First-principles data

DFT (LDA) gives AlInSc₂O₆ (R3, rhombohedral) a m_e* of 0.49 m0.

DFT-PBE predicts that YAlO3 (R-3c) has a m_e* of 1.07 m0.

rev-vdW-DF2 gives GaAl5P3As3 (P3m1) a m_e* of 0.37 m0.

DFT-r2SCAN predicts that lead(II) zirconate (P4mm, tetragonal) has a m_e* of 0.33 m0.

DFT-PBE gives MgCdC₂S₆ (R3̄, rhombohedral) a m_e* of 0.51 m0.

vdW-DF predicts that Mg2CaHgO4 (R3m) (at 10 GPa) has a m_e* of 0.43 m0.

SCAN predicts that SnCaO₂ (P4mm, tetragonal) has a m_e* of 0.35 m0.

WC gives zinc-blende titanium(IV) carbide (F4̄3m, cubic) a m_e* of 0.50 m0.